dimolybdenum nitride (space group I4_1/amd, #141), Mn atom occupying a Mo lattice site (MnMo) / r2SCAN / partial charge on manganese from Bader analysis: 0.85 e / local magnetic moment on Mn: 3.54 μB / V_rel: -0.3 Å³ / d_min(Mn-N): 2.07 Å
IrF6* on Ir(211) / detailed balance with unit sticking on RPBE//rev-vdW-DF2 (remark: the same calculation in rev-vdW-DF2 missed its lab check on binding energies; some starts fell apart, so it may be short-lived) / desorption rate constant at 200 °C, log10(k/s⁻¹): -1.8 / desorption rate constant at 300 °C, log10(k/s⁻¹): 1.3 / desorption rate constant at 400 °C, log10(k/s⁻¹): 3.5
gas-phase ion-pair formation e⁻ + AlHMeCl → AlHMe⁺ + Cl⁻ + e⁻ / ωB97M-V//ωB97X-D3(BJ) (remark: not checked against measurements) / thermodynamic threshold energy at 0 K: 8.16 eV
pair of neutral K and W atoms in vacuum, lowest state found, referenced to the free atoms / scalar-relativistic LDA (remark: not checked against measurements; lacks spin-orbit coupling, which matters here) / energy relative to the separated atoms at R = 1 Å: 139.8 eV / energy relative to the separated atoms at R = 1.1 Å: 89.85 eV / energy relative to the separated atoms at R = 1.2 Å: 58.70 eV / energy relative to the separated atoms at R = 1.3 Å: 38.53 eV / energy relative to the separated atoms at R = 1.4 Å: 25.35 eV / energy relative to the separated atoms at R = 1.5 Å: 16.38 eV